Simulation summary

When monoclinic hafnium oxide is calculated with DFT (LDA), the shortest distance from Hf to another atom is 2.024 Å.
We ran DFT (r2SCAN) on monoclinic Hf4CN3 (C2/m) (initial space group C2/m, form 1) and found that its shortest distance from Hf to another atom is 2.221 Å.
When Hf2N2O (C2/m) is calculated with DFT (r2SCAN), the shortest distance from Hf to another atom is 2.044 Å.